Calculated properties

crystal	case	method	remark	length of the newly formed H-Ge bond in the product [Å]
(001)-(2×1) surface of Ge, clean away from the reaction site	reaction C3H7* → H* + C3H6(g) (β-hydride elimination; the group's β H atom goes to a surface Ge atom that is two bonds from its site) at the two atoms of one dimer (Ge-C3H7 and Ge-H), slab model with a 2.56 nm² lateral cell	r2SCAN+rVV10	-	1.55
otherwise clean Si0.5Ge0.5(001)-(2×1) strained to the Si lattice constant (−2.0%)	reaction SbH* → Sb* + H* (decomposition of an adsorbed fragment; the group's H moves to a surface Ge atom that is bonded to its site) bridging neighbouring atoms of two dimers in one row (Si and Si), slab model with a 2.36 nm² lateral cell	r2SCAN+rVV10	one random arrangement of the alloy; the reference surface relaxed to a lower form	1.54